Calculated properties

Al3TeSeS, sheet by rSCAN => ionization potential (IP) 5.9 eV
AlSbSe2Te, atomically thin sheet, keeping the SbScSe2Te lattice by DFT-r2SCAN (remark: doubtful) => electron affinity 4.4 eV